Task: estimate the LDA result for the (001) surface plane of elemental iron (Fm-3m) (18.7 Å thick film) (remark: doubtful).
Answer: electronic DOS in a window of about ±0.2 eV centered on the Fermi energy 1.768 states/eV per atom

Task: estimate the PBEsol result for a slab cut parallel to the (001) plane of lutetium monosulfide (thickness ≈ 11 Å, Zr substituted for the outermost Lu).
Answer: mean distance to the closest neighbouring atom 2.599 Å, vertical distance between the top and bottom atoms 8.451 Å and first-neighbor distance from a substitutional site to the film's host atoms 2.512 Å